Calculated properties

With PBEsol ΔSCF on r²SCAN+rVV10 geometries, we obtain for a surface Ta atom (bonded to 5 N, and to C of the adsorbate; 0.7 Å below the adsorbate-free surface's top heavy atom) beside intact adsorbed SiMe3(NHSiMe3) on clean (100) facet of the cubic polymorph of TaN (distorted structure) (coverage 0.65 per nm²) (remark: its lab check passed, but had no case like this; the thin slab distorts; the surface is metastable, as it has a lower form; the slab is probably too thin, so it may be 0.4 eV off; its calibration, in a metal, may not carry over; at best metastable, as a reacted form is lower) a core-level Ta 4f7/2 binding energy (from the Fermi level, calibrated to one measured line) of 23.77 eV.